DFT results

1. CuCs2Fr2Br3 (Cmmm): PET-MAD-S 1.6+D3(BJ) (machine-learned potential) incompressibility 11 GPa
2. SrGeCl6 (Fm-3m): BEEF-vdW incompressibility 22 GPa
3. Co4Mn3Ge2 (P-3m1): GGA-PBEsol incompressibility 206 GPa
4. Al2Pd (P-62m): r²SCAN incompressibility 136 GPa